amorphous SiC:H with a hydrogen content of 42 at.% (simulation cell Si₄₀C₄₄H₆₀), reaction Si-H + NH3 → Si-NH2 + H2 of one molecule with one Si-H bond, single site chosen for low TS energy, bond length: 1.49 Å, attacked Si coordination: 1 H + 3 C, leaving H coordination: 1 Si / PBE0-D3(BJ) on r²SCAN+rVV10 geometries (remark: not checked against measurements; the glass is a bond-switching model) / energy of the molecular precursor state relative to the gas-phase molecule plus the empty glass -0.36 eV
one Hf atom on free-standing pristine monolayer GaS / r²SCAN+rVV10 (remark: this method missed its lab check; may not be converged; a lower state that displaces an atom of the sheet isn't counted) / Eb at the lowest-energy site, relative to the free atom (positive = bound) 2.78 eV / most favourable site energy per Hf atom relative to bulk Hf 3.91 eV
reaction Ti(NH2)CpCl3* → TiCp(NH)Cl3* + H* on N/Ti-terminated TiN(100) / r²SCAN+rVV10//rev-vdW-DF2 (remark: this method puts whole depositions too far uphill) / surface reaction energy ΔE, each adsorbate in its own cell 0.78 eV
SiBrI₂(ads) on hex. MoSi₂(10-11) (Si-term.) / RPBE//rev-vdW-DF2 (remark: the same calculation in rev-vdW-DF2 missed its lab check; the surface itself rearranges) / E_f (vs. HBr(g), SiH₄(g), HI(g), H₂(g)) -1.89 eV
transition state of the gas-phase ligand exchange Rh(acac)3 + BH3 → RhH(acac)2 + BH2OC(CH3)(CHC(CH3)(O)), singlet path, step 2 of 2; acac: acetylacetonate / ωB97X-D3(BJ) / B–O distance (bond formed in the reaction) 1.37 Å / Mayer bond order of the B–O bond formed in the reaction 1.21
amorphous indium-zinc oxide (1:3 In:Zn), Zn atom (bonded to 4 O; to 5 O without the defect; 2.62 Å from the defect) at interstitial H (charge -1; as a hydroxyl; nearest metals Zn at 2.2 Å, In at 2.4 Å, Zn at 2.5 Å, In at 2.6 Å and Zn at 2.6 Å) / r2SCAN (remark: not checked against measurements; a learned potential made the glass; it may ionize in a larger cell; metals trap two of the electrons, and in HSE06 such forms are almost never as stable as charge +1; includes a lasting rearrangement of the glass; without the cell's charged background, about 0.2 eV higher per unit of positive charge; with the core hole its sign may differ) / Zn 1s XPS binding energy shift (initial-state approximation) referenced to the mean of all Zn sites in the defect-free film -0.01 eV / Zn 1s BE shift (initial state only, same atom, defective minus pristine) 0.36 eV
the reaction Mo(N(CH3)2)4(g) + 7/4 CH3OH(g) → Mo(s) + HN(CH3)2(g) + 7/4 CO(g) + 3/2 N2(g) + 6 CH4(g) / rev-vdW-DF2 (remark: this method missed its lab check, putting depositions too far uphill) / ΔEel for the reaction -2.02 eV / ΔrG at 200 °C, pi = 1 bar for every gas -7.61 eV / ΔrG at 300 °C, pi = 1 bar for every gas -8.64 eV / ΔrG at 400 °C, pi = 1 bar for every gas -9.66 eV
gaseous thionyl chloride (SOCl2), O atom (bonded to S), isolated gas-phase molecule / r²SCAN ΔSCF on r²SCAN+rVV10 geometries / O 1s core ionization energy (vacuum-level reference, calibrated using one measured peak) 539.14 eV / O 1s BE shift from O with 2 bonded H neighbors in H₂O vapor -0.76 eV / O 1s BE shift, initial-state part (reference: O bonded to 2 H in gas-phase H₂O) 1.59 eV / electronic relaxation part of the oxygen 1s XPS shift, referenced to O attached to 2 H in H₂O vapour -2.35 eV
gas-phase dissociative electron attachment e⁻ + FeCpCl(CO) → FeCl(CO) + Cp⁻ / ωB97M-V//ωB97X-D3(BJ) (remark: not checked against measurements; a ground state's spin is unsure) / 0 K thermochemical limit for the reaction 0.80 eV
reaction CF₃OCH₃(g) → CF₃O(g) + CH₃(g), parent molecule: methyl trifluoromethyl ether / B2GP-PLYP-D3(BJ)//ωB97X-D3(BJ) (remark: not checked against measurements) / dissociation energy at 0 K 4.05 eV
regular O atom near the interface of HfO2/SiO2 on Si(001), 1.3 Å into the amorphous SiO2 from interface 1, the upper (001) face of Si against SiO2, total charge +1, reaction: H in a bond of the channel → H on the interface's O / HISS (remark: one path at one site in one model; not checked against measurements) / energy of the transition state relative to the final state 1.60 eV
amorphous Si₃N₄ with NH₂ and NH surface densities of 4.3 and 4.3 nm⁻², etch step (*N)3Si(NH2) + HF(g) + NH3(g) → (*N)2SiF(NH2) + *NH + NH3(g) (HF breaking the Si-N back bond, with NH3 as the proton's relay), Si site with initial Si-N bond lengths of 1.72, 1.75, 1.77 and 1.77 Å, cleavage of the 1.77 Å bond, 1.16 nm² surface cell / HSE06-D3(BJ)//r²SCAN+rVV10 (remark: its edge-sharing tetrahedra may be unusually reactive; one patch of a glass that a learned potential made; one site of one small amorphous model; the surface is metastable, as it has a lower form) / computed thin-slab band gap including surface states after the reaction step and removal of any gaseous product 4.52 eV / slab HOMO energy vs. vacuum after reaction, with any gas-phase product removed -5.33 eV / bottom of the slab's unoccupied states relative to vacuum at the end of the step, with any evolved gas removed -0.81 eV